| Formula | Theory | Remark | Δ_rE for separately adsorbed species [eV] |
|---|---|---|---|
| bond scission of adsorbed SiCl3CH3 that gives SiCl2CH3* and Cl* on molybdenum (110) | r2SCAN+rVV10//rev-vdW-DF2 | not checked against measurements | -2.70 |
| elementary step C2H2* → 2CH* on the Ru(0001) surface | RPBE//rev-vdW-DF2 | not checked against measurements | -0.38 |